Computed values

Within r2SCAN, rhombohedral ZrNF in R-3m (remark: without LO-TO splitting) is found to have a highest-frequency Γ mode without LO–TO splitting of 617 1/cm.
Within r2SCAN, orthorhombic ordered Sn0.5Ge0.5O2 in Cmmm (remark: without LO-TO splitting) is found to have a highest-frequency Γ mode without LO–TO splitting of 808 1/cm.